DFT results

SevenNet-0 (machine-learned potential) run on Ta2TiNb12 [I4/m] finished: enthalpy of formation = 0.00 eV/atom
HSE06 run on GaAl4N5 [I-4], (100) surface, 3.5 Å film finished: γ_surf = 3.65 J/m²
HSEsol run on MoO2Cl2, fluorine replacing oxygen (site 2 of 2) in a sheet, site fraction 1/8 finished: ionisation energy = 7.15 eV
LDA run on ZnAl [P4/nmm], neutral Al vacancy, 32-atom cell (remark: doubtful) finished: average DOS within approximately ±0.4 eV of the Fermi level = 0.357 states/eV per atom
HSE06 run on W5Ag3 [Immm], (100)-oriented surface, 6.7 Å thick film (remark: doubtful: the cells may differ in a second way, such as a distortion that only some of them made, so their differences needn't come from the stated change) finished: work function Φ = 4.41 eV
PET-OMat-S (machine-learned potential) run on ScHf3Te8 [C2/m], neutral nitrogen in an interstitial position, 24 atoms per supercell, pure elements as reference (remark: doubtful: it includes the strain energy of another functional's geometry) finished: energy of formation = 0.12 eV
optB88-vdW run on KMnF3 [Pnma], oxygen replacing fluorine (3-fold site), 8.33% O doping (remark: not the ground state) finished: net μ_spin per cell = 19 μ_B, max. atomic spin moment ms = 4.546 μ_B
LDA run on CaRh2Ge2 [I4/mmm] finished: theoretical energy gap = 0.00 eV
r²SCAN run on Ca3Ag2Zn [P4/mmm], (101)-oriented surface, 10.3 Å thick film finished: average nearest-neighbour interatomic distance = 3.088 Å, height difference between the highest and lowest nuclei in the film = 9.064 Å, min. internuclear distance = 2.942 Å
PBEsol run on Ca2AsI [R-3m], (11-20)-oriented surface, 10.8 Å thick film finished: ionisation energy = 3.85 eV
r²SCAN+SOC run on Ag3Te [P63/mmc], (0001)-oriented surface, 4.7 Å thick film finished: γ_surf = 0.66 J/m²
PBEsol run on Nb2IrPdSi2 [Pmc21] finished: enthalpy of formation = -0.83 eV/atom
HSE06 run on Ca4AuSnN2 [Amm2], (110)-oriented surface, 5.7 Å thick film finished: EA = 2.31 eV
PBEsol run on Nb2Co3Cu [Ama2], (010)-oriented surface, 8.2 Å thick film finished: theoretical energy gap = 0.00 eV
SCAN run on InRhF6 [C2/m], two-dimensional (2D) nanosheet, 3-layer finished: ionisation energy = 7.75 eV
PBEsol run on Sc4AsTeSe3 [Cm] finished: isotropic aggregate VP = 4.883 km/s, shear sound speed (polycrystalline) = 2.912 km/s, Debye temperature derived from elastic moduli = 340.0 K
r²SCAN+SOC run on TaReSi [P31m], V substituting for Ta, 1 in 9 finished: average DOS within approximately ±0.4 eV of the Fermi level = 0.555 states/eV per atom
LDA run on SrW2O6 [C2/m], (010) surface, 17.6 Å film (remark: doubtful: it includes the strain energy of another functional's geometry) finished: γ_surf = 1.30 J/m²
rev-vdW-DF2 run on BaSn2Ge2 [I4/mmm], neutral germanium antisite on the tin site, calculated in a cell of 25 atoms finished: average DOS within approximately ±0.4 eV of the Fermi level = 0.378 states/eV per atom
MACE-MPA-0 (machine-learned potential) run on Nb2Co3Al [P63/mmc], (10-10)-oriented surface, 8.4 Å thick film finished: γ_surf = 2.48 J/m²
PBEsol run on PtAu3In2 [C2/m], (100)-oriented surface, 12.7 Å thick film finished: average DOS within approximately ±0.2 eV of the Fermi level = 0.313 states/eV per atom
HSE06 run on Ti2InN MAX phase, (11-20)-oriented surface, 6.1 Å thick film finished: work function Φ = 3.38 eV
r²SCAN run on ordered KSbS0.5Te1.5 [P1] (remark: doubtful) finished: orientationally averaged effective hole mass (harmonic average) = 1.208 m₀
MACE-MPA-0 (machine-learned potential) run on ordered Zr1.5Ti2.5CoAg3 [I4mm] finished: atomic volume = 17.3 Å³/atom
HSE06 run on Ba2SrNBi [P2/m], S substituting for Bi, 1 in 6 finished: theoretical largest eigenvalue gap in the neighborhood of the Fermi level = 0.596 eV, theoretical HOMO-LUMO gap = 0.000 eV
PBEsol run on Zn2Cd2SSe2Te [Amm2] finished: enthalpy of formation = -0.54 eV/atom
LDA run on CuVO3 [Cm], (010)-oriented surface, 11.0 Å thick film finished: ionisation energy = 5.11 eV
r²SCAN+rVV10 run on LaRhNiSnAs [P4/nmm], (101)-oriented surface, 11.9 Å thick film finished: average DOS within approximately ±0.2 eV of the Fermi level = 0.625 states/eV per atom
r²SCAN run on PdSnS [P213], neutral tin vacancy, 24 atoms per supercell, pure elements as reference finished: energy of formation = 2.95 eV
r²SCAN run on Si4C [I41/amd], P substituting for Si (next to 2 C), 1 in 40 finished: average DOS within approximately ±0.4 eV of the Fermi level = 0.102 states/eV per atom
PBEsol run on alpha-Li2O, (311)-oriented surface, 9.7 Å thick film finished: theoretical energy gap = 2.69 eV [experiment: bulk Li2O (Fm-3m): band gap = 8.0 eV (single crystal)]
HISS run on Co2AlSi2 [P-3m1], indium replacing cobalt, site fraction 1/12 finished: average DOS within approximately ±0.4 eV of the Fermi level = 0.129 states/eV per atom